Computed values

At the HSE06 on r2SCAN geometries level, an In atom (bonded to 5 O; 3.80 Å from the defect) at an O vacancy holding one H (charge +1; as H on metal; the missing O was bonded to 1 In, 1 Ga and 2 Zn; nearest metals Ga at 1.9 Å, Zn at 2.3 Å, In at 2.5 Å, Zn at 2.6 Å and Ga at 3.2 Å) in amorphous In-Ga-Zn oxide (In:Ga:Zn = 3:2:1) (remark: such values missed their lab check, which had only other elements; a learned potential made the glass; includes a lasting rearrangement of the glass) shows a C_Q(¹¹⁵In) of 179 MHz.